r2SCAN run on amorphous InGaZnO4, O atom (bonded to 1 In, 1 Ga and 2 Zn at 1.86 to 2.24 Å), defect-free, quenched sample 7 (remark: such values missed their lab check; a learned potential made the glass; the sign means little, as η is near 1) finished: oxygen-17 quadrupolar coupling C_Q = -1.14 MHz, ηQ = 0.95